Calculated properties

As measured, CoSi (P213) has a work function of 4.87 eV (polycrystal). LDA gives the (001) surface of B20 CoSi [P213] (6.6 Å film) a workfunction of 4.73 eV.

PBE+D3(BJ) predicts that a neutral missing Te atom (VTe) (6-fold site) in antimony telluride (Sb2Te3) [R-3m, #166] (supercell of 35 atoms, under antimony-rich conditions) has a defect formation enthalpy ΔHf of 1.76 eV.

PBEsol predicts that the (11-20) surface plane of Ga3AlP2As2 [R3m, #160] (3.9 Å thick film) has a surface formation energy of 0.64 J/m^2.

PBEsol+U predicts that the (100) surface of TiSnO4 [I-4m2] (3.9 Å film) has an EA of 5.00 eV.

PW91 predicts that the (100) surface of In3Cu5O4 [P2] (4.5 Å film) has an EA of 3.87 eV.

SevenNet-0+D3(BJ) (machine-learned potential) gives a neutral S interstitial (S_i) in sulphotsumoite (Bi3Te2S) (36-atom cell, chemical potentials of the pure elements) a defect formation enthalpy ΔHf of 0.29 eV.

Stillinger-Weber (force field) predicts that CdZn5Te2SSe3 [Cm, #8] has a Voigt–Reuss–Hill shear modulus of 32.31 GPa, a VRH Young's modulus of 84.47 GPa, a highest Γ-point phonon frequency of the simulation cell of 413.1 cm^-1, a mixing enthalpy with respect to Cm CdZn5S3Se3 and Cm CdZn5Te3Se3 of 3.601 meV atom⁻¹, a Poisson's ratio (Hill) of 0.307 and a polycrystalline P-wave velocity of 4.664 km s⁻¹.

PBEsol gives a neutral missing Na atom (VNa) in spinel sodium molybdate (28 atoms per supercell) a net magnetic moment of the simulation cell (spin only) of 0.999 μ_B and a max. atomic spin moment ms of 0.093 μ_B.

PBE+D3(BJ) predicts that a 2D form of 3R-molybdenum diselenide (2 ML) (remark: doubtful) has an IP of 5.05 eV.

PBE+D3(BJ) gives ZrMoS4 [Cm, #8] an average layer-to-layer distance of 5.820 Å.

PBE predicts that In2GeCl3I3 [R3m, #160] (remark: doubtful) has a lattice parameter c of 18.43 Å.

In the lab, Na3VO4 (cubic) shows a density of 2.722 g/cm³. PBEsol gives sodium orthovanadate (Na3VO4) [I-42m, #121] a lattice parameter along the a axis of 4.993 Å, a lattice parameter c of 9.496 Å, a crystal density of 2.580 g/cm^3, an average nearest-neighbour interatomic distance of 1.935 Å and a separation of the closest pair of atoms of 1.718 Å.